DFT results

double perovskite Ba₂YBiO₆ (Fm-3m)
functional: HSE06
computed direct gap E_g^dir: 3.86 eV

ScHf3Co2 (Fd-3m)
functional: BEEF-vdW
computed band gap E_g: 0.0 eV

BeInAlSiP4 (I-4)
functional: r²SCAN
electronic dielectric permittivity ε_el (r2SCAN meta-GGA): 8.71

O40 Pd1 Sn4 Ti15 (P-1)
functional: r²SCANh
mean atomic volume: 11 Å^3/atom

Al1 Ba1 Na1 Se4 Zn1 (P4/nbm)
functional: HSE06
computed direct gap E_g^dir: 3.10 eV

Cs2 Ge1 Mg1 Se4 (I-42m)
functional: HSE06+D3
mean atomic volume: 30 Å^3/atom

CdSnSe2 (Pnma)
functional: diffusion Monte Carlo on cohesion (with LDA's fixed nodes)
E_coh (DMC): 2.93 eV/atom

Be4 S3 Te1 (Pmn2₁)
functional: HSE06
hole Fermi surface complexity factor (HSE06): 1.2
hole mass m_h along the lowest-mass direction with the HSE06 hybrid functional: 0.31 mₑ
HSE06 hole effective mass along the heaviest direction: 1.32 mₑ
smallest HSE06-calculated vertical energy distance from the hole band to the next band near the VB edge: 0.17 eV
assured hole complexity factor calculated with the HSE06 hybrid functional: 1.2
assured hole density-of-states effective mass (HSE06): 0.72 mₑ